DFT results

At the r²SCAN+rVV10 level, the etch step CH3F(g) → CH3 (on 1 O) + F (on 1 Ti) (CH3F breaking its C-F bond) on uncovered (110) surface of TiO2 in the rutile structure (1.15 nm² cell) (remark: sensitive to the slab's thickness) shows a fluorine-carbon distance in the transition-state geometry, for the bond that breaks of 1.98 Å and a lower bound for the TS imaginary mode (magnitude) of 630 1/cm. According to ωB97X-D3(BJ), the transition state of the gas-phase reaction MoO2Br2 + SiCl(OSiH3)3 → MoO(OSi(OSiH3)3)Br2Cl (singlet path; second reactant: a molecular model of a chloride; surface modeled: silica) (remark: another of the model's groups binds in the highest saddle, which may lie too low) has a length of the Si-Cl bond being cleaved of 2.30 Å, a Mayer bond index of the breaking Si···Cl bond of 0.62, a Mo-Cl distance (forming bond) of 2.49 Å, a MBO of the forming Mo–Cl bond of 0.67, a Si-O distance (forming bond) of 1.91 Å and a MBO of the forming Si–O bond of 0.56. According to r²SCAN+rVV10//rev-vdW-DF2, solid Si3O2Cl8 (SMILES Cl[Si](Cl)(Cl)O[Si](Cl)(Cl)O[Si](Cl)(Cl)Cl) (molecular crystal, space group Pnma, 4 formula units per primitive cell) (remark: the same calculation in rev-vdW-DF2 missed its lab check on differences between like compounds; melting and decomposition are ignored; a very soft mode may overstate the entropy and pressure) has a base-10 logarithm of the vapor pressure in Pa at 0 °C of -0.3, a base-10 logarithm of the vapor pressure in Pa at 25 °C of 1.1, a base-10 logarithm of the vapor pressure in Pa at 50 °C of 2.3, a base-10 logarithm of the vapor pressure in Pa at 100 °C of 4.2 and a subl. temp. (VP = 1 mmHg) of 319 K. According to HSE06-D3(BJ)//r²SCAN+rVV10, the reaction O-H* + AlMe3 → O-AlMe2* + CH4 (AlMe3 = trimethylaluminium) at a full inhibitor layer of (dimethylamino)trimethylsilane (bound by SiMe3(NMe2) + H* → SiC3H9* + C2H7N; 2.8 per nm²), less one molecule per cell, on amorphous SiO2 film surface with an areal OH density of 4.1/nm² (1.45 nm² cell) (remark: not checked against measurements; one patch of a glass that a learned potential made; the slab has a lower form) has a transition-state energy relative to the separated reactants of -0.22 eV, a surface reaction barrier starting from the adsorbed state of 0.72 eV, a shift of the transition-state energy by the inhibitor, inhibited less uninhibited surface, each at its best site of 0.66 eV, a final-state energy with products adsorbed, relative to reactants at infinite separation of -2.55 eV and a reaction energy including product desorption, relative to the separated reactants of -2.33 eV. According to rev-vdW-DF2, a single P adatom on bare TiN(100) (remark: the same calculation in r2SCAN+rVV10 missed its lab check on barriers) has an activation energy for adatom hopping along the easiest direction of 1.357 eV. At the r²SCAN+rVV10 level, the band of the O-H stretch of hydrogen-bonded OH2 bonded to Al (the 2nd highest in wavenumber of 6 such; one mode per cell) on AlN(0001) with 0.75 ML OH and 0.25 ML H2O on the top-layer Al atoms (1.0 nm² cell) (remark: the slab has an unscreened polarization field; noisy force constants; rough for a hydrogen-bonded group) shows a 0→1 transition wavenumber (Morse oscillator estimate) of 2764 1/cm. At the PBE0-D3(BJ)//ωB97X-D3(BJ) level, the reactant complex of the gas-phase abstraction Ru(dmbd)(CO)3 + H → Ru(CH3C(CH2)C(CH2)CH2)(CO)3 + H2 (doublet; dmbd: 2,3-dimethylbutadiene) (remark: not checked against measurements) shows an enthalpy change from the free reactants at 298 K of -70.4 kJ mol⁻¹. According to HISS, a +2 charged peroxide defect (self-trapped holes) in amorphous indium gallium zinc oxide (In:Ga:Zn = 2:1:2) (on atoms within a few Å of an O site at the top of the valence band, originally bonded to Zn at 1.98 Å, In at 2.13 Å, In at 2.14 Å, Fermi level at the conduction band minimum, against the perfect film) (remark: a learned potential made the glass; not checked against measurements, and a related check on crystals missed; one site in one model) has an E_form, charge state +2 of 3.03 eV. At the r²SCAN+rVV10 level, the reaction Ru(chd)(CO)3 → Ru(chd)(CO)2* + CO* (Ru(chd)(CO)3 = tricarbonyl(1,3-cyclohexadiene)ruthenium) at a full inhibitor layer of pyridine (bound by pyridine → pyridine*; 2.5 per nm²) on bare Ru(0001) (1.57 nm² cell) (remark: the inhibitors move aside, over an unknown barrier) shows a Bader charge of the reacting C atom at the transition state of 0.67 e. According to rev-vdW-DF2, the reaction Mo((CH3)3CN)2(N(CH3)2)2(g) + 6 N2H4(g) → Mo(s) + 12 HCN(g) + 21 H2(g) + 2 N2(g) (remark: this method missed its lab check, putting depositions too far uphill) has a reaction energy without zero-point or thermal corrections of 20.00 eV, a ΔG_rxn (200 °C, each gas at 1 bar) of -3.58 eV, a ΔG_rxn (300 °C, each gas at 1 bar) of -7.36 eV and a ΔG_rxn (400 °C, each gas at 1 bar) of -11.20 eV. At the r²SCAN+rVV10 on r²SCAN geometries level, one impact of a neutral 25 eV Ar atom on rearranged amorphous Si3N4 with F and NH (incident along the normal, aimed at a point 0.1 Å from the middle of the widest gap between the top atoms, on a line that passes 0.24 Å from H 1.7 Å below the top and 0.37 Å from N 2.5 Å below the top, slab at 0 K, at the moment of the greatest force on the projectile) (remark: not checked against measurements; one trajectory, not a mean; a learned potential made the glass) shows a potential energy V (zero for the slab at rest with the projectile far away) of 8.04 eV. According to ωB97M-V without VV10//ωB97X-D3(BJ), gaseous NEtMe (name: ethylmethylaminyl radical) has an electric dipole moment of 1.68 D. At the scalar-relativistic MP2 level, an isolated neutral Ti–Xe atom pair (lowest electronic state found, relative to the separate atoms) (remark: not checked against measurements) shows a pair potential V(r) at r = 0.4 Å of 3649.1 eV, a pair potential V(r) at r = 0.45 Å of 2661.7 eV, a pair potential V(r) at r = 0.5 Å of 1968.0 eV, a pair potential V(r) at r = 0.6 Å of 1090.5 eV, a pair potential V(r) at r = 0.7 Å of 647.7 eV and a pair potential V(r) at r = 0.8 Å of 413.4 eV. At the ωB97X-D3(BJ) level, gaseous Ge(OH)2 (name: dihydroxogermanium) shows a zero-point energy of 0.747 eV, a lowest harmonic frequency of 267 1/cm and a max. harmonic vib. freq. of 3895 1/cm. At the r²SCAN + T-matrix and Boltzmann transport level, Au incorporated on the Si sublattice in 4H-SiC (4H polytype, hexagonal (h) Si site, neutral, 3 unpaired electrons, 1e20 defects/cm³) (remark: this method missed its lab check; leaves out scattering by the defect's spin or reorientation) shows a mean defect scattering rate of 2 THz phonons of 10 ns⁻¹, a mean defect scattering rate of 3 THz phonons of 1200 ns⁻¹, a mean defect scattering rate of 4 THz phonons of 75 ns⁻¹, a mean defect scattering rate of 6 THz phonons of 40 ns⁻¹, a mean defect scattering rate of 8 THz phonons of 64 ns⁻¹ and a mean defect scattering rate of 12 THz phonons of 97 ns⁻¹. At the transition-state theory on optB88-vdW//r²SCAN+rVV10 level, the reaction [C2H3O2]* + MoO2Cl2 → Cl* + [C2H3O2]MoO2Cl at a full inhibitor layer of acetic acid (bound by AcOH + OH* → C2H3O2* + H2O; 3.4 per nm²), less one molecule per cell, on amorphous WO3 with an OH density of 4.1 nm⁻², as a model of native W oxide (1.46 nm² cell, gas at 10 Pa) (remark: not checked against measurements; from a constrained structure, not a true saddle; one patch of a glass that a learned potential made; with estimated vibrations) shows a log10(r_net / s⁻¹) per site at 250 °C, competing reactions neglected of -12.1, a log10(r_net / s⁻¹) per site at 400 °C, competing reactions neglected of -9.5 and a log10(r_net / s⁻¹) per site at 550 °C, competing reactions neglected of -7.8. According to hybrid DFT (HSE06), O-site vacancy in amorphous quaternary In–Ga–Zn–O, In:Ga:Zn = 5:1:3 (mean over sites, Fermi level at the conduction band minimum, against ½O2) (remark: a learned potential made the glass; not checked against measurements; some of its traps are shallow in r2SCAN, and may ionise in a larger cell) has an E_form, charge state 0 of 3.40 eV. According to rev-vdW-DF2, SiH2Br2 adsorbed on Si-terminated t-MoSi2(112) has a zero-point energy change on adsorption (ΔZPE) of 0.01 eV, a Bader net charge Q_ads of 0.00 e, a change in work function due to adsorption of one adsorbate per 1.24 nm² of -0.22 eV and a highest unscaled harmonic adsorbate frequency ω_max of 2204 1/cm. At the DFT (PBEsol) level, the surface step with line direction [001] on the (110) plane of W (space group No. 229) (unreconstructed, one layer high, from the vicinal (750) surface with terraces 13.4 Å wide, for the W atom with 13 neighbours within 3.28 Å) shows an outward relaxation perpendicular to the vicinal surface relative to the bulk-terminated position of 0.01 Å, an average bond length change relative to bulk of -0.7 % and an occupied d-band center relative to the Fermi level of -3.08 eV. At the r²SCAN+rVV10 level, the reaction O-H* + MoO2Cl2 → O-MoO2Cl* + HCl at a full inhibitor layer of dichlorodimethylsilane (bound by SiMe2Cl2 + H* → SiC2H6Cl* + HCl; 3.6 per nm²), less one molecule per cell, on amorphous Al2O3 with 7.2 OH per nm² (1.11 nm² cell) (remark: not checked against measurements; one patch of a glass that a learned potential made; the slab has a lower form) shows a transition-state energy relative to the separated reactants of 0.65 eV, a surface reaction barrier starting from the adsorbed state of 1.30 eV, a final-state energy with products adsorbed, relative to reactants at infinite separation of 0.35 eV and a reaction energy including product desorption, relative to the separated reactants of 0.11 eV. According to ωB97M-V//ωB97X-D3(BJ), the gas-phase dissociation VO(OMe)⁺ → V(OMe) + O⁺ (remark: not checked against measurements; unsure, as CCSD(T) disagrees) has a fragmentation energy at 0 K of 12.34 eV. At the ωB97M-V without VV10//ωB97X-D3(BJ) level, gaseous CuS (name: copper monosulfide) shows an electric dipole moment of 4.43 D. At the r²SCAN+rVV10 level, a top Hf atom (originally bonded to 6 O) carrying 4 hfac (the surface has 4 H on its O atoms) on clean (-111)-oriented slab of monoclinic HfO2 (1.31 nm² cell) (remark: a state may be metastable; crowded by its periodic images) shows a Bader charge of the Hf atom of 2.76 e, a summed ligand Bader charge of -3.19 e, an outward displacement of the Hf atom of 2.28 Å, a smallest bond length linking the hafnium atom to the surface of 1.92 Å and a no. of Hf-surface bonds left of 2. According to r²SCAN + transition-state theory with r²SCAN vibrations, an Al self-interstitial in ZrAl (space group No. 63) (remark: this method missed its lab check on diffusion in compounds) has a base-10 logarithm of the a-axis defect diffusivity in cm²/s at 300 °C of -6.3. At the LAK on r²SCAN geometries level, an O atom (neighbours Ga at 1.83 Å (which has 3 O), Zn at 1.99 Å (4 O), Zn at 2.17 Å (5 O), Zn at 2.29 Å (5 O); 2.86 Å from the defect) at an O vacancy (charge +1; the missing O was bonded to 1 Ga and 3 Zn; nearest metals Ga at 1.5 Å, Zn at 1.9 Å, Zn at 2.2 Å, Zn at 2.3 Å and Zn at 3.4 Å) in gallium zinc oxide (amorphous, 1 Ga per 5 Zn) (remark: a learned potential made the glass; this form is never the stable one in HSE06) shows a s-projected atomic spin population (PAW sphere) of 0.004 electrons and a p-orbital spin population in the atom's PAW sphere of 0.071 electrons. According to ωB97M-V//ωB97X-D3(BJ), the removal of NH2 from gaseous MoO2(NH2)2 to leave MoO2(NH2) (remark: not checked against measurements) has a bond dissociation energy at 0 K of 3.72 eV. At the TASK on r²SCAN geometries level, InP (F-43m) with Se on 3.12% of the P sites (6.1×10²⁰ cm⁻³) (periodic array of neutral dopants, at the undoped r2SCAN+rVV10 lattice, no spin-orbit coupling) (remark: not checked against measurements) shows a Fermi level relative to the conduction band minimum in the rigid-band model of the undoped host with the same number of electrons of 0.734 eV and a rigid-band density of states at the Fermi level of the undoped host at the same electron concentration of 4e+21 per eV per cm³. According to transition-state theory with Eckart tunneling on CCSD(T)//ωB97X-D3(BJ), the gas-phase addition MoO2F2 + CH3OH → MoO(CH3O)(OH)F2 (remark: not checked against measurements; may be far slower at low pressure; its basis overbinds saddles with such heavy atoms, so the barrier is probably too low) has a log10 k_HPL at 100 °C (k in cm³/molecule/s) of -21.3, a log10 k_HPL at 200 °C (k in cm³/molecule/s) of -20.0, a log10 k_HPL at 300 °C (k in cm³/molecule/s) of -19.0 and a log10 k_HPL at 400 °C (k in cm³/molecule/s) of -18.3. According to DFT (LDA), wurtzite AlN doped with Si (6.25% of cation sites), charge-compensated by cation vacancies (2.08% of cation sites) ((0001) film at +1% biaxial strain, one quasi-random Al44Si3N48 cell) (remark: the same calculation in r2SCAN+rVV10 missed its lab check) has an ε∞,⊥ of 4.50 and an electronic contribution-only relative permittivity ε∞,33, 3 ∥ c of 4.69. According to LAK with a full core hole on r²SCAN geometries, an O atom (neighbours In at 2.13 Å (which has 5 O), Ga at 2.17 Å (5 O), In at 2.21 Å (5 O), In at 2.25 Å (6 O); 2.35 Å from the defect) at an O vacancy (charge +2; the missing O was bonded to 3 In and 1 Zn; nearest metals In at 2.2 Å, In at 2.4 Å, Zn at 2.5 Å, In at 2.5 Å and Zn at 3.1 Å) in InGaZnO4 with an amorphous structure (1 eV broadening, energy scale calibrated to ZnO's measured peak) (remark: not checked against measurements; a learned potential made the glass) has an oxygen K-edge photoabsorption cross section at peak 1 of 2 of 0.99 Mb and a σ_abs at O K-edge peak 2 of 2 of 0.74 Mb. At the harmonic transition-state theory on r²SCAN+rVV10//rev-vdW-DF2 level, the reaction Hdmap* → dmap* + H* on Si-terminated NiSi2(111) (Hdmap: 1-dimethylamino-2-propanol, dmap: 1-dimethylamino-2-propoxide) (remark: the same calculation in rev-vdW-DF2 missed its lab check on barriers) shows a log10 of the forward rate constant in s⁻¹ at 200 °C of 8.1, a log10 of the forward rate constant in s⁻¹ at 300 °C of 8.7, a log10 of the forward rate constant in s⁻¹ at 400 °C of 9.2, a lg(k_rev/s⁻¹) at 300 °C, site-normalised, unit coverages of -2.4 and a base-10 logarithm of the reactive sticking coefficient at 300 °C of 0.0. According to HSE06-D3(BJ)//r²SCAN+rVV10, the reaction AsH3(g) → AsH2* + H* (dissociative adsorption) at the two atoms of one dimer (bare Si and bare Si) on clean Si0.25Ge0.75(001)-2×1, strained to the lattice of Si (−3.0%) (2.36 nm² cell) (remark: r2SCAN+rVV10 missed its lab check on barriers; one random arrangement of the alloy) has a barrier height referenced to the adsorbed state of 0.66 eV, a transition-state energy relative to the separated reactants of -0.46 eV and a reverse reaction barrier of 2.05 eV.